Calculated properties

According to DD-RSH-CAM, C-site Zr in Si$_{2}$CN$_{4}$ [No. 41] has a (2+/+) CTL above the VBM of 1.22 eV, a (2+/+) CTL below the CBM of 6.25 eV, a (+/0) CTL above the VBM of 2.90 eV and a (+/0) CTL below the CBM of 4.57 eV. According to DD-RSH-CAM, an O vacancy in BaGeTeO$_{6}$ [No. 149] (remark: further charges may be stable) has a (2+/+) CTL above the VBM of 3.81 eV, a (2+/+) CTL below the CBM of 3.25 eV, a (+/0) CTL above the VBM of 3.93 eV and a (+/0) CTL below the CBM of 3.13 eV. According to r²SCAN with HSE06 band edges, an interstitial H atom in VCu$_{2}$RbS$_{4}$ [No. 40] has a (+/0) CTL above the VBM of 0.96 eV and a (+/0) CTL below the CBM of 1.18 eV. At the r²SCAN+rVV10 with HSE06 band edges level, Cl on S's site in 1T-HfS2 [P-3m1] (remark: further charges may be stable) shows a (+/0) CTL above the VBM of 1.83 eV and a (+/0) CTL below the CBM of 0.02 eV.